Calculated properties

Co7Pd3 (P-6m2) by PBEsol → bulk modulus 224 GPa
Cd2Hg4Se3Te3 (Cm), neutral V(Hg) defect (next to 1 Se and 3 Te), 36-atom supercell, referenced to the pure elements by PBEsol → formation energy 1.71 eV
Ni6Zn8Ga (R-3) by PET-OMat-S (machine-learned potential) → volume 14.0 Å³/atom
HfNb2VN4 (P3m1), neutral N(i) defect, 32-atom supercell, referenced to the pure elements by PBEsol → formation energy 4.19 eV
ordered VTa0.5Nb0.5O4 (Immm), (010)-oriented surface, 9.8 Å slab by PBEsol → net magnetic moment 0.29 μB/atom
Rh2Cu2Zn3 (R-3m), (0001)-oriented surface, 18.1 Å slab by PBEsol → work function 4.68 eV
Sr3TiFe2O9 (P-3m1) by r2SCAN (remark: doubtful) → spin polarisation near the Fermi level 60.59 %
Y7FeI12 (R-3), Sc(Y) defect (6-fold site), 1/14 substitution by r2SCAN → lattice constant a 15.58 Å, lattice constant c 10.69 Å, mean distance from the doped site to its 6 nearest neighbours 2.975 Å, change in volume per atom -1.085 %
InGa2AsSb2 (P3m1), neutral As-on-Ga antisite (next to 4 Sb), 24-atom cell by PBEsol → density of states within about 0.4 eV of the Fermi level 0.177 states/eV per atom
Ag2SnSb (P21/m) by OFR2 → density of states within about 0.4 eV of the Fermi level 0.369 states/eV per atom
Y2SnTe4 (C2/m), (001)-oriented surface, 20.3 Å slab by GAM (remark: doubtful: it includes the strain energy of another functional's geometry) → surface energy 0.68 J/m2
TiV2C (Cmcm), (010)-oriented surface, 4.3 Å slab by r2SCAN → surface energy 2.65 J/m2
lead hexafluorozirconate (Cmme) by HSE06 → calculated smallest direct gap 6.492 eV
BaCuCrTe3 (P21/m), (010)-oriented surface, 6.3 Å slab by r2SCAN → net magnetic moment 0.50 μB/atom
Be3Cd12As2Se13 (P1), short dopant–dopant distance by HSE06 → calculated widest gap near the Fermi level 1.671 eV, calculated gap between filled and empty levels 1.671 eV
Mn4GeS8, (001)-cut slab, approximately 14 Å thick, indexed in the ordered unit cell, with Se on the outermost S sites by r2SCAN → net magnetic moment 0.41 μB/atom